Simulation summary

clean Co(0001), ordered monolayer of the alkyne C14H26 (R-C≡CH → RCC* + ½ H2, R = dodecyl), molecular coverage 5.44 nm⁻², 2 per periodic cell; optB88-vdW on rev-vdW-DF2 geometries (remark: not checked against measurements; uncertain by about 0.2 μB); adsorbate-induced shift in the spin moment of the FM slab -1.7 μB per molecule